DFT results

V3CP (Cmcm, no. 63), temperature: 300 by DFT-r2SCAN → share of the heat-carrying phonons' scattering that is by four-phonon collisions at 300 K by the Boltzmann equation in r2SCAN 3.1 %, free path beyond which half of the heat is carried at 300 K by the Boltzmann equation in r2SCAN 34.9 nm
Pt8Zr (I4/mmm, no. 139), temperature: 300 by DFT-r2SCAN → share of the heat-carrying phonons' scattering that is by four-phonon collisions at 300 K by the Boltzmann equation in r2SCAN 7.6 %, free path beyond which half of the heat is carried at 300 K by the Boltzmann equation in r2SCAN 11.2 nm